β-gallium oxide (C2/m, monoclinic), Au_{Ga} center, octahedral Ga site, neutral, 1e20 defects/cm³, 300 K, relaxation-time approximation; HSE06 (partly with r2SCAN force constants) + T-matrix and Boltzmann transport (remark: the same calculation in r2SCAN missed its lab check); frequency at which the cumulative κL reaches 50% of its total 2.1 THz; phonon mean-free-path threshold below which 50% of heat conduction occurs 69 nm